First-principles data

DFT-r2SCAN run on Y5Tc2O12 [C2/m] finished: m_e* (DOS) = 8.4 m₀, effective DOS N_c (T = 300 K) = 6.1e+20 cm⁻³, ΔE to next CB (same spin) = 0.94 eV, hole effective mass m_p* = 4.6 m₀, density of states effective mass of holes = 5.6 m₀, valence band effective density of states N_v at 300 K = 3.3e+20 cm⁻³